{"formula": "LuAsTe", "sg": "P4/nmm", "xc": "MACE-MPA-0 (machine-learned potential)", "lowest Γ-point phonon frequency excluding acoustic modes (imaginary reported as negative) [cm^-1]": -111.4}
{"formula": "monoclinic TlMgGaI₂Br₄", "sg": "C2", "case": "constrained to the TlMgInI₂Br₄ lattice", "xc": "r2SCAN meta-GGA", "lowest Γ-point phonon frequency excluding acoustic modes (imaginary reported as negative) [cm^-1]": 26.36, "ε∞ (isotropic average)": 3.905, "orientationally averaged refractive index in the long-wavelength limit": 1.976}
{"formula": "cubic FePdNi₄", "sg": "F4̄3m", "xc": "MACE-MPA-0 (machine-learned potential)", "lowest Γ-point phonon frequency excluding acoustic modes (imaginary reported as negative) [cm^-1]": 61.88}
{"formula": "monoclinic Ba₃Sr₃P₃ICl₂", "sg": "Cm", "case": "(001)-plane biaxial strain: -3.6%, cell clamped out of plane", "xc": "HSE06 hybrid DFT", "lowest Γ-point phonon frequency excluding acoustic modes (imaginary reported as negative) [cm^-1]": 63.03}
{"formula": "In3Al4P4As3", "sg": "R3m", "case": "at 3 GPa", "xc": "PET-OMat-S (machine-learned potential)", "lowest Γ-point phonon frequency excluding acoustic modes (imaginary reported as negative) [cm^-1]": 31.11}
{"formula": "Au2HgGeS2Te2", "sg": "C2", "xc": "DFT (PBEsol)", "lowest Γ-point phonon frequency excluding acoustic modes (imaginary reported as negative) [cm^-1]": 25.05}
{"formula": "TiPdGe", "sg": "P-62m", "xc": "PET-OMat-S (machine-learned potential)", "lowest Γ-point phonon frequency excluding acoustic modes (imaginary reported as negative) [cm^-1]": 71.16}
{"formula": "tetragonal Fr₂NaGaCl₅F", "sg": "I4mm", "case": "under +5.4% shear between [110] and [001]", "xc": "DFT (PBEsol)", "lowest Γ-point phonon frequency excluding acoustic modes (imaginary reported as negative) [cm^-1]": 22.38, "ε∞ (isotropic average)": 3.076, "orientationally averaged refractive index in the long-wavelength limit": 1.754}
{"formula": "tetragonal Rb₂HfBrI₅", "sg": "I4mm", "xc": "PET-MAD-S 1.6 (machine-learned potential)", "lowest Γ-point phonon frequency excluding acoustic modes (imaginary reported as negative) [cm^-1]": -28.11}
{"formula": "LaNaOSe", "sg": "P4/nmm", "xc": "r2SCAN+D3(BJ)", "lowest Γ-point phonon frequency excluding acoustic modes (imaginary reported as negative) [cm^-1]": 59.73, "ε∞ (isotropic average)": 4.887, "orientationally averaged refractive index in the long-wavelength limit": 2.211, "optical anisotropy Δn (ne − no)": -0.106}
{"formula": "orthorhombic InAl₂Sb₃", "sg": "Imm2", "xc": "DFT (PBEsol)", "lowest Γ-point phonon frequency excluding acoustic modes (imaginary reported as negative) [cm^-1]": 47.29, "orientation-averaged phonon thermal conductivity at 300 K [W/(m·K)]": 14.94, "directionally averaged lattice thermal conductivity at 300 K without isotope scattering [W/(m·K)]": 15.05}
{"formula": "orthorhombic ordered Be₂Zr₀.₅Ti₀.₅", "sg": "Immm", "case": "+0.5% isotropic strain within the (001) plane", "xc": "HSE06 hybrid DFT", "lowest Γ-point phonon frequency excluding acoustic modes (imaginary reported as negative) [cm^-1]": 104.1}